compound & case & functional & remark & transition level above valence band of amorphous Al2O3 (0/-1) [eV] & transition level above valence band of amorphous Al2O3 (-1/-2) [eV] \\
\hline
near-interfacial O_i defect in an a-Al$_{2}$O$_{3}$/a-SiO$_{2}$ stack & 5.5 Å from interface 1 in a-SiO$_{2}$, bonded to 2 Si for q = +1 and to 2 Si for q = -2 & HISS & one site in one model; a metastable level in HSE06; includes a wider rearrangement of the stack; the defect moves or rebonds away from this site; not converged with the cell's size; its depth differs with its charge; the same calculation in HSE06 missed its lab check & 3.27 & 1.35 \\